the reaction Co(tmeda)Cl2(g) + 5/3 AlI3(g) → CoAl(s) + 2/3 AlCl3(g) + 1/2 C2H4(g) + 2 HCN(g) + 5/2 I2(g) + 3 CH4(g), tmeda: tetramethylethylenediamine by ωB97M(2) with measured sublimation enthalpies and rev-vdW-DF2's formation energy of the solid (remark: the same calculation in ωB97M-V missed its lab check) -> enthalpy change of the reaction at 298 K 4.48 eV
a-InGaZnO (In:Ga:Zn = 2:3:1), O atom (bonded to 1 In, 1 Ga and 1 Zn at 1.84 to 2.07 Å), defect-free, quenched sample 7 by LAK on r2SCAN geometries (remark: such values missed their lab check; a learned potential made the glass) -> ¹⁷O quadrupole coupling C_Q (eQV_zz/h) 5.18 MHz
initially clean Cu(111) surface with H at a coverage of 18.2 × 10¹⁴ cm⁻², recoil ejection of Cu from the surface, kick along the outward normal to the Cu atom, which has 9 Cu-Cu and 3 Cu-H bonds to the surface and lies 0.85 Å below the highest atom, 0.66 nm² cell at 0 K by RPBE on r2SCAN geometries (remark: the same calculation in r2SCAN missed its lab check on differences between elements' cohesive energies) -> unrelaxed removal energy of neutral Cu (all atoms fixed) 4.03 eV
α-quartz SiO₂(101̄0) (7.6 vicinal silanols nm⁻²), band of the rock of CH3 bonded to Si (the highest in wavenumber of 3 such; 3 modes per cell) at the reacting site after the step O-H* + SiMe3(NMe2) → O-SiMe3* + HNMe2, 1.3 nm² cell by rev-vdW-DF2 (remark: not checked against measurements; the product may have lower forms) -> integrated IR absorption intensity per cell, polarised along the surface normal 79 km/mol
4H-carborundum (P6₃mc, hexagonal), pair made of Si-site Sc and Si-site Sc, on the quasi-cubic site of Si and the quasi-cubic site of Si, net spin 1 μB at charge -1 and 0 μB at charge -2 by HISS + one-dimensional multiphonon theory with HSE06 coupling (remark: the pair isn't bound at some charges; from an extrapolated curve; other routes probably dominate; such values missed their lab check badly, and real capture can be far faster) -> hole capture cross section by direct multiphonon emission at 300 K for the defect in charge state -2 8.8e-17 cm²
amorphous In-Ga-Zn oxide (In:Ga:Zn = 2:1:3), O atom (neighbours Ga at 1.87 Å (which has 4 O), In at 2.22 Å (5 O), In at 2.22 Å (5 O), In at 2.23 Å (6 O)), defect-free, quenched sample 3, 1 eV broadening, energy scale calibrated to ZnO's measured peak by LAK with a full core hole on r2SCAN geometries (remark: such values missed their lab check; a learned potential made the glass) -> rising-edge energy at 0.25 Mb in the O K-edge absorption spectrum 531.69 eV, centroid energy of the O K-edge absorption spectrum between 528 and 548 eV 538.46 eV, E_peak (O K-edge XAS, peak 1 of 4) 533.9 eV, absorption peak position E_peak at the O K edge (peak 2 of 4) 536.3 eV, oxygen K-edge NEXAFS peak position (3rd peak out of 4) 539.3 eV, location of the 4th of 4 maxima in the O K-edge absorption cross-section 544.5 eV
fluorinated monoclinic HfO₂(1̄11) with a surface F density of 18.3 × 10¹⁴ cm⁻², surface Hf atom (bonded to 3 O and 4 F, and to N of the adsorbate; 1.8 Å below the adsorbate-free surface's top heavy atom) beside intact adsorbed NMe3, coverage 0.76 per nm² by r2SCAN ΔSCF on r2SCAN+rVV10 geometries (remark: its lab check passed, but had no case like this; the surface is metastable, as it has a lower form; a bond of the surface opens; less sure for a transition metal in a compound) -> Hf 4f7/2 core-level shift with respect to the substrate line 1.07 eV, Hf 4f7/2 initial-state shift vs. the substrate line 0.96 eV, Hf 4f7/2 final-state shift vs. the substrate line 0.11 eV
amorphous InGaO_x (In/Ga = 3/1), In atom (bonded to 6 O; 4.00 Å from the defect) at an O vacancy with one H 3.7 Å away (charge -1; as H on metal; the missing O was bonded to 2 In and 1 Ga; the metals nearest to the vacant site are In at 2.0 Å, In at 2.0 Å, In at 3.4 Å, In at 3.4 Å and In at 3.5 Å) by LAK on r2SCAN geometries (remark: such values missed their lab check, which had only other elements; a learned potential made the glass; metals trap two of the electrons, and in HSE06 such forms are almost never as stable as charge +1) -> quadrupole coupling constant C_Q of ¹¹⁵In 198 MHz
gas-phase abstraction Al(CH₃CH(CH₃)O)(CH₃)₂ + Br -> Al(CH₃C(CH₃)O)(CH₃)₂ + HBr by ωB97X-D3(BJ) -> r(C–H) of the reacting bond in the first reactant 1.11 angstrom, C-H Mayer BO (reacting bond, reactant 1) 0.92, Hirshfeld stockholder charge of the first reactant's aluminum atom 0.61 e, Hirshfeld (stockholder) charge on the carbon atom at the site of reaction in the first reactant 0.03 e
reaction HfCp2* + H* → Hf(Cp)* + CpH* on Si-terminated HfSi(210) (axes b < c < a) by RPBE//rev-vdW-DF2 (remark: this method puts whole depositions too far uphill) -> reaction energy with each species adsorbed separately 0.34 eV
acetylacetone (enol) adsorbed on β-Si3N4(10-10) with 4.5 NH2 and 4.5 NH per nm², coverage 0.76 per nm², intact by r2SCAN+rVV10 (remark: not checked against measurements; at best metastable, as a reacted form is lower in r2SCAN+rVV10) -> E_slab+ads − E_slab − E_ads,free -0.84 eV
S_O near the interface of monolayer MoS₂ capped with amorphous HfO₂, 1.4 Å into the amorphous HfO2 from interface 2, at a site bonded to 3 Hf by TASK (remark: one site in one model; a nearby site is lower; a lower state of another sort isn't counted; includes a wider rearrangement of the stack; its depth differs with its charge; the same calculation in HSE06 missed its lab check) -> effective correlation energy U (negative for negative-U behavior), charge state +3 -1.03 eV
amorphous PtAl2, melt-quenched, atoms at rest by r2SCAN + Kubo-Greenwood on PBEsol geometries (remark: this method missed its lab check on glasses; a learned potential made the glass) -> ρ_0 163 μΩ-cm
free-standing (0001) film of hexagonal La₂O₃, space group P-3m1, 4 cation layers thick, indexed on a 3.9 × 3.9 × 6.1 Å cell, 2×2 cell, with 3 HCl taken up on each face per 53 Å² cell by r2SCAN+rVV10 (remark: not checked against measurements; the film left that phase as it relaxed, and what it became depends on the search; the phase may yet survive in DFT; sensitive to the arrangement of H) -> interlayer spacing between cation layers 1 and 2 (numbered from the surface with the higher vacuum level) 3.240 angstrom, interlayer spacing between cation layers 2 and 3 (numbered from the surface with the higher vacuum level) 3.151 angstrom, interlayer spacing between cation layers 3 and 4 (numbered from the surface with the higher vacuum level) 3.227 angstrom
aluminium nitride (AlN), pair made of Al-site Ge and Al-site Zn, charge -1, spin 1/2, about C1 symmetry, nucleus: Ge with 4 N at 1.90 to 2.00 Å, part of the defect and with the most spin by HSE06 (remark: this charge is never the stable one; the isotropic part lacks core polarization) -> principal HFCC A(⁷³Ge), smallest in magnitude -507 MHz, ⁷³Ge hyperfine principal value A_2 (ordered by magnitude) -507 MHz, largest-magnitude principal value of the ⁷³Ge hyperfine tensor -535 MHz
cobalt disilicide (CoSi₂) (Fm3̄m, cubic), cleavage fracture on a (111) plane decorated with Al_Si substitutional defects, fluorite-type structure, 2.05 Al per nm² or 1 per 4 primitive cells of the plane, neutral cell, cut between atomic planes 1.53 Å apart, with Si outermost on both sides by PBEsol on rescaled r2SCAN geometries (remark: not checked against measurements) -> change in relaxed work of separation per Al atom (bulk-to-surface segregation energy, negative if embrittling) 0.09 eV, change in relaxed work of separation ΔW_sep/W_sep,0 relative to the pure crystal 0.9 %, relaxed W_sep (total for the two surfaces) 3.45 J/m^2
Ga vacancy (V_Ga) near the heterojunction of pseudomorphic Al₀.₅Ga₀.₅N with GaN(0001), 1.0 Å into the Al0.5Ga0.5N from interface 2, the N face, (000-1), of GaN against Al0.5Ga0.5N, at a site bonded to 4 N by TASK (remark: one site in one model; the defect moves or rebonds away from this site; a broken-symmetry spin state; the same calculation in HSE06 missed its lab check) -> effective correlation energy U (negative for negative-U behavior), charge state +2 -1.08 eV, effective correlation energy U (negative for negative-U behavior), charge state +1 0.61 eV
strontium and silicon co-doped zinc blende AlN, 4.17 at.% Sr and 4.17 at.% Si on the cation sublattice, stress-free, one quasi-random Al44Sr2Si2N48 cell by HSE06 on r2SCAN+rVV10 geometries (remark: not checked against measurements) -> valence band top measured from that of the wurtzite phase, using anion alignment 0.69 eV, conduction band minimum relative to that of the wurtzite phase, anion-aligned -0.98 eV
clean GaAs (110) facet, reaction GaCl3(g) → GaCl2* + Cl* (dissociative adsorption; GaCl2 goes to the Ga atom and Cl to the As atom) at two top atoms that face each other across a trough (bare Ga and bare As), 1.35 nm² cell by RPBE//r2SCAN+rVV10 (remark: r2SCAN+rVV10 missed its lab check on barriers; a higher saddle may lie on the way) -> activation barrier from the adsorbed state 2.09 eV, saddle-point energy relative to the separated reactants 1.12 eV, ΔE‡_rev 0.70 eV
amorphous InZnO_x (In/Zn = 1/2), O atom (bonded to 4 Zn; 3.11 Å from the defect) at interstitial H (charge -1; as H on metal; nearest metals Zn at 1.8 Å, In at 2.0 Å, Zn at 2.8 Å, Zn at 3.0 Å and In at 3.0 Å) by r²SCAN (remark: such values missed their lab check; a learned potential made the glass; usually not the lowest form at this charge) -> ¹⁷O quadrupole coupling C_Q (eQV_zz/h) -3.32 MHz, asymmetry parameter η of the electric field gradient tensor 0.45
(0001)-oriented wurtzite-phase ZnO, surface-hydroxylated to 5.6 bridging OH groups/nm², Cl atom (in Cl4Ta; bonded to Ta; Cl-Ta 2.33 Å; one of 2 alike) of reacted TaCl5 (split into Cl4Ta (on O and Zn) and Cl (on Zn)), coverage 0.92 per nm² by r2SCAN+rVV10 (remark: the slab has an unscreened polarization field; other products may be lower) -> height h above the top non-H atom of the adsorbate-free slab 3.5 angstrom
an O vacancy with added S near the interface of amorphous SiO2 on amorphous InGaZnO4, 3.3 Å into the amorphous InGaZnO4 from interface 1 by HSE06 (remark: one site in one model; a metastable level; this method missed its lab check) -> +1/0 CTL referenced to the VBM of amorphous InGaZnO₄ 1.17 eV
IGZO (ZnInGaO₄) (R3m, rhombohedral), Ga-site Be, ordered model, charge +1, no free-carrier scattering, 1e20 defects/cm³, averaged over directions by PBEsol (partly with r2SCAN force constants) + T-matrix and Boltzmann transport (remark: the same calculation in r2SCAN missed its lab check on dopants that give free carriers; the defect's scattering is probably a little low; the real, disordered material conducts heat much less well; probably a little high, from the phonon mesh) -> relative decrease in lattice thermal conductivity κ_L at 300 K 24 %, 300 K thermal resistivity rise due to defects 14 m K/kW
a-InGaZnO (In:Ga:Zn = 1:4:1), Ga atom (bonded to 5 O; 3.48 Å from the defect) at interstitial H (charge +1; as a hydroxyl; nearest metals Ga at 2.3 Å, Ga at 2.4 Å, Ga at 2.7 Å, Ga at 3.0 Å and Ga at 3.0 Å) by r²SCAN (remark: not checked against measurements; a learned potential made the glass; without the cell's charged background, about 0.2 eV higher per unit of positive charge; with the core hole its sign may differ) -> initial-state Ga 1s core-level binding energy shift relative to the Ga average in the defect-free film -0.45 eV, initial-state Ga 1s core-level binding energy shift relative to the same atom in the defect-free structure -0.01 eV
adsorbate-free Ru(0001), O atom (bonded to C, and to Ru of the surface; one of 3 alike) of intact adsorbed Cr(CO)6, coverage 0.99 per nm² by RPBE ΔSCF on r2SCAN+rVV10 geometries (remark: not checked against measurements; at best metastable, as a reacted form is lower) -> O 1s binding energy shift relative to O bonded to C in gas-phase Cr(CO)₆ (work function of the adsorbate-free surface added) -3.97 eV
adsorbate-free Pt(111), surface Pt atom (bonded to 9 Pt, and to W of the adsorbate; 0.1 Å above the adsorbate-free surface's top heavy atom; one of 3 alike) beside the adsorbed product of the step WCl4* → WCl3* + Cl* (earlier: WCl5 dissociates at its bond to Cl), coverage 0.94 per nm² by r2SCAN on r2SCAN+rVV10 geometries (remark: the program warned about the relaxation's electronic state; the product may have lower forms) -> ground-state Bader charge of Pt -0.16 e, Bader charge of Pt with the core hole (hole charge included) -0.10 e, spread of the Pt 4f7/2 initial-state shifts across like atoms (highest minus lowest) 0.06 eV
tantalum(III) nitride (TaN) (P6̄2m, hexagonal), P interstitial, another low site, P takes a site of N and pushes that atom out, P next to 5 Ta and 3 N, host N displaced off the lattice sites, 0.19 Å from the nearest ideal N site by r²SCAN -> energy quantum of the softest of the three localised phosphorus vibrations with the host held fixed 54 meV, second-lowest of the three local vibrational mode energies of P (host atoms fixed) 62 meV, highest P vibrational frequency ħω in the rigid-lattice approximation 67 meV
antipolar orthorhombic ZrO₂ (Pbca) with Al substituting 12.5% of cation sites and 3.12% compensating O-site vacancies, dopants ordered plane by plane into adjacent cation planes perpendicular to the polar phase's c axis, stress-free, Zr28Al4O62 cell by HSE06 on r2SCAN+rVV10 geometries (remark: not checked against measurements) -> calculated band gap (counting any defect levels) 5.2 eV
a-InGaZnO (In:Ga:Zn = 5:1:6), Zn atom (bonded to 4 O; 3.10 Å from the defect) at an O vacancy (charge +2; the missing O was bonded to 1 In, 1 Ga and 2 Zn; nearest metals Zn at 1.9 Å, Zn at 2.2 Å, Ga at 2.4 Å, In at 2.6 Å and Zn at 3.1 Å) by r²SCAN (remark: such values missed their lab check; a learned potential made the glass) -> C_Q(⁶⁷Zn) 15.4 MHz, asymmetry parameter η of the electric field gradient tensor 0.87
HCOOH adsorbed on fluorinated rutile TiO2(110), with 5.2 terminal F and 5.2 bridging F per nm², coverage 0.87 per nm², intact by rev-vdW-DF2//r2SCAN+rVV10 (remark: not checked against measurements; depends on the slab's thickness; the surface is metastable, as it has a lower form) -> E_slab+ads − E_slab − E_ads,free -0.26 eV
a C dangling bond (backed by three Si, a C adatom over a second-layer C) near the interface of SiO2 on the polar faces of 4H-SiC, 0.5 Å into the amorphous SiO2 from interface 1, the Si face, (0001), of 4H-SiC against SiO2, total charge 0, reaction: C• + HF → C-F + H by HSE06 (remark: one path at one site in one model; a route with other bond changes is lower; the released atom ends up bonded, not free; an end point may not be fully relaxed; more than one step, with one saddle converged; not checked against measurements) -> transition-state energy, E_TS, with the bare neutral dangling bond and HF in the gas phase as the energy zero 1.44 eV
a-InGaZnO (In:Ga:Zn = 1:1:2), In atom (bonded to 5 O at 2.06 to 2.30 Å), defect-free, quenched sample 7 by LAK on r2SCAN geometries (remark: such values missed their lab check, which had only other elements; a learned potential made the glass) -> quadrupole coupling constant C_Q of ¹¹⁵In 319 MHz